Simulation summary

Calculations on the loss of H⁺ from the monoanion C6H8N3O2⁻ to form the dianion C6H7N3O2²⁻ in water (ligand, in any protonation state: L-histidinate) with ωB97M-V/SMD//B3LYP-D4 with no outer waters and a literature proton hydration energy (remark: this method missed its lab check; the method's mean absolute error on like measurements is 3.0 log units) yield a pKa at 25 °C of 16.8 and a standard Gibbs energy of reaction at 25 °C of 95.8 kJ/mol.

With PBE0-D3(BJ)/SMD//B3LYP-D4 with no outer waters and a literature proton hydration energy, we obtain for the acid ionization [Ni(C6H4O2)(H2O)4](aq) ⇌ H⁺(aq) + [Ni(C6H4O2)(OH)(H2O)3]⁻(aq) (ligand, in any protonation state: catecholate) (remark: the same calculation in ωB97M-V/SMD missed its lab check; the method's mean absolute error on like measurements is 4.1 log units; a structure keeps a stray imaginary mode) a pKa at 25 °C of 16.0.

With ωB97M-V/SMD//B3LYP-D4 with no outer waters and a literature proton hydration energy, we obtain for [WO2(C4H4O6)(OH)]⁻ + H2O = [WO2(C4H3O6)(OH)(H2O)]²⁻ + H⁺ (aqueous) (ligand, in any protonation state: L-tartrate) (remark: this method missed its lab check; the method's mean absolute error on like measurements is 4.1 log units) a pKa at 25 °C of 1.9 and a standard Gibbs energy of reaction at 25 °C of 10.7 kJ/mol.

Calculations on [Ge(HO2)(OH)4]⁻ + H2O = [Ge(HO2)(OH)5]²⁻ + H⁺ (aqueous) (ligand, in any protonation state: peroxide) with LC-ωPBE-D3(BJ)/SMD//B3LYP-D4 with no outer waters and a literature proton hydration energy (remark: the same calculation in ωB97M-V/SMD missed its lab check; the method's mean absolute error on like measurements is 4.1 log units) yield a pKa at 25 °C of 20.9.

With LC-ωPBE-D3(BJ)/SMD//B3LYP-D4 with no outer waters and a literature proton hydration energy, we obtain for the dissociation of [Ru(NH3)(H2O)5]³⁺ into [Ru(NH3)(OH)(H2O)4]²⁺ and H⁺ in water (remark: the same calculation in ωB97M-V/SMD missed its lab check; the method's mean absolute error on like measurements is 4.1 log units) a pKa at 25 °C of -3.3.

Calculations on the aqueous equilibrium [Si(C6H6O7)(OH)3]⁻ ⇌ [Si(C6H5O7)(OH)3]²⁻ + H⁺ (ligand, in any protonation state: citrate) with ωB97M-V/SMD//B3LYP-D4 with 12 explicit outer waters plus a DLPNO-CCSD(T) correction found without them (remark: the same calculation in ωB97M-V/SMD missed its lab check; the method's mean absolute error on like measurements is 1.9 log units) yield a pKa at 25 °C of 3.5.

Calculations on the solution-phase equilibrium [PbCl(H2O)3]⁺ ⇄ [PbCl(OH)(H2O)2] + H⁺ (solvent: water) with PBE0-D3(BJ)/SMD//B3LYP-D4 with 12 explicit outer waters (remark: the same calculation in ωB97M-V/SMD missed its lab check; the method's mean absolute error on like measurements is 2.2 log units) yield a pKa at 25 °C of 7.9.

With DLPNO-CCSD(T)/CBS//B3LYP-D4 plus ωB97M-V/SMD solvation with no outer waters and a literature proton hydration energy, we obtain for the aqueous equilibrium [Zr(C3H2O4)(OH)2(H2O)3] ⇌ [Zr(C3H2O4)(OH)3(H2O)]⁻ + H2O + H⁺ (ligand, in any protonation state: malonate) (remark: the same calculation in ωB97M-V/SMD missed its lab check; the method's mean absolute error on like measurements is 4.4 log units) a pKa at 25 °C of 2.9.